Calculations on Tl-substituted Si3Ge (P-4m2, 12.5% of the Ge sublattice, dopant concentration 1.5×10²¹ cm⁻³) (ordered alloy, periodic dopants in charge state q = 0, undoped lattice parameters from r2SCAN, w/o SOC) with TASK on r2SCAN geometries (remark: the same calculation in HSE06 missed its lab check) yield an optical effective mass (undoped host with as many holes in rigid bands) of 0.344 m_e and a unscreened plasma energy (undoped host with as many holes in rigid bands) of 2.46 eV.
Calculations on Y-doped cubic SrTiO3 (Pm-3m) with 6.25% of the Sr sites substituted (1.0×10²¹ cm⁻³) (neutral dopants in a periodic supercell, undoped r2SCAN lattice parameters, without SOC) with TASK on r2SCAN geometries (remark: the same calculation in HSE06 missed its lab check; forms that distort the whole host were lower) yield an optical effective mass (undoped host with as many electrons in rigid bands) of 0.761 m_e and a unscreened plasma energy (undoped host with as many electrons in rigid bands) of 1.38 eV.
With TASK on r2SCAN geometries, we obtain for C-doped GaP (F-43m, 3.9×10²⁰ cm⁻³, 1.56% of P sites substituted) (neutral dopants in a periodic supercell, undoped r2SCAN lattice parameters, without SOC) (remark: the same calculation in HSE06 missed its lab check) an optical effective mass (undoped host with as many holes in rigid bands) of 0.423 m_e and a unscreened plasma energy (undoped host with as many holes in rigid bands) of 1.12 eV.
With DFT (r2SCAN), we obtain for GaP:C (F-43m, [C] = 1.5×10²¹ cm⁻³, 6.25% of the P sublattice) (neutral dopants in a periodic supercell, undoped r2SCAN lattice parameters, without SOC) (remark: the same calculation in HSE06 missed its lab check) an optical effective mass (undoped host with as many holes in rigid bands) of 0.483 m_e and a unscreened plasma energy (undoped host with as many holes in rigid bands) of 2.10 eV.